When MoOCl4 adsorbed on Cl-covered m-HfO2(-111) (terminal: 2.3 nm⁻², bridging: 6.9 nm⁻²) (cell footprint 1.31 nm², gas pressure set to 10 Pa) is calculated with transition-state theory on rev-vdW-DF2//r2SCAN+rVV10 (remark: not checked against measurements; includes the strain of a crowded layer), the base-10 logarithm of the equilibrium fractional coverage of the intact adsorbate at 250 °C, without reactions is -8.8. When tricarbonyl(1,3-cyclohexadiene)ruthenium adsorbed on a full inhibitor layer of butanal (bound by butanal → C4H7O* + ½ H2; 3.8 per nm²), less one molecule per cell, on bare Ru(0001) (1.57 nm² cell, gas at 10 Pa) is calculated with transition-state theory on optB88-vdW//r2SCAN+rVV10 (remark: not checked against measurements; it binds more strongly between the inhibitors; the inhibitors move aside, over an unknown barrier; with estimated vibrations), the base-10 logarithm of the equilibrium fractional coverage of the intact adsorbate at 250 °C, without reactions is -8.0. We ran transition-state theory on optB88-vdW//r2SCAN+rVV10 on (benzene)(1,3-cyclohexadiene)ruthenium adsorbed on a full inhibitor layer of bis(dimethylamino)dimethylsilane (bound by SiMe2(NMe2)2 → SiC4H12N* + C2H6N*; 1.1 per nm²) on bare TiN(100) surface (cell footprint 1.78 nm², gas pressure set to 10 Pa) (remark: not checked against measurements; its electronic state is in doubt; with estimated vibrations) and found that its base-10 logarithm of the equilibrium fractional coverage of the intact adsorbate at 250 °C, without reactions is -6.3. When tetrakis(dimethylamido)hafnium adsorbed on a full inhibitor layer of CF3COOH (bound by CF3COOH + OH* → C2O2F3* + H2O; 3.4 per nm²) on a-SiO2 (4.1 OH/nm²) (cell footprint 1.45 nm², gas pressure set to 10 Pa) is calculated with transition-state theory on optB88-vdW//r2SCAN+rVV10 (remark: not checked against measurements; one patch of a glass that a learned potential made; the slab has a lower form; with estimated vibrations), the base-10 logarithm of the equilibrium fractional coverage of the intact adsorbate at 250 °C, without reactions is -11.4. When H2 adsorbed on a full inhibitor layer of acetic acid (bound by AcOH + NH2* → C2H3O2* + NH3; 4.3 per nm²) on amorphous Si3N4 with 4.3 NH2 and 4.3 NH per nm² (1.16 nm² cell, gas at 10 Pa) is calculated with transition-state theory on ωB97M-V//r2SCAN+rVV10 (remark: r2SCAN+rVV10 missed its lab check on layers' densities and losses; one patch of a glass that a learned potential made; the slab has a lower form), the base-10 logarithm of the equilibrium fractional coverage of the intact adsorbate at 250 °C, without reactions is -7.2. When RuO4 adsorbed on a full inhibitor layer of butanoic acid (bound by nPrCOOH → C4H7O2* + ½ H2; 6.1 per nm²) on bare (111) face of copper (cell footprint 1.48 nm², gas pressure set to 10 Pa) is calculated with transition-state theory on r2SCAN+rVV10 (remark: not checked against measurements; it binds more strongly between the inhibitors; the adsorbed precursor is ionized, so this holds only at about one per cell; with estimated vibrations), the base-10 logarithm of the equilibrium fractional coverage of the intact adsorbate at 250 °C, without reactions is -4.8. We ran transition-state theory on r2SCAN+rVV10 on MoO2Cl2 adsorbed on a full inhibitor layer of diethyl sulfide (bound by Et2S → C2H5S* + C2H5*; 2.6 per nm²) on bare (110) face of molybdenum (cell footprint 1.54 nm², gas pressure set to 10 Pa) (remark: not checked against measurements; the inhibitors move aside, over an unknown barrier; with estimated vibrations) and found that its base-10 logarithm of the equilibrium fractional coverage of the intact adsorbate at 400 °C, without reactions is 0.0. We ran transition-state theory on optB88-vdW//r2SCAN+rVV10 on tetrakis(dimethylamido)zirconium adsorbed on a full inhibitor layer of acetylacetone (enol) (bound by Hacac → C5H7O2* + ½ H2; 2.7 per nm²), less one molecule per cell, on bare (110) face of tungsten (cell footprint 1.48 nm², gas pressure set to 10 Pa) (remark: not checked against measurements; with estimated vibrations) and found that its base-10 logarithm of the equilibrium fractional coverage of the intact adsorbate at 250 °C, without reactions is -11.3. When MoO2Cl2 adsorbed on a full inhibitor layer of CF3C2H4SH (bound by CF3C2H4SH + OH* → C3H4SF3* + H2O; 2.7 per nm²), less one molecule per cell, on amorphous Al2O3 with 7.2 OH per nm² (1.11 nm² cell, gas at 10 Pa) is calculated with transition-state theory on optB88-vdW//r2SCAN+rVV10 (remark: not checked against measurements; one patch of a glass that a learned potential made; the slab has a lower form; with estimated vibrations), the base-10 logarithm of the equilibrium fractional coverage of the intact adsorbate at 400 °C, without reactions is -3.8.